First-principles data

Q: What does RPBE at r2SCAN's lattice give for a carbon-on-nitrogen substitution complexed with a missing nitrogen atom in aluminum nitride (AlN) (q = +3, point group Cs)?
A: The average C–Al bond length over 2 bonds to the defect C is 1.908 angstrom.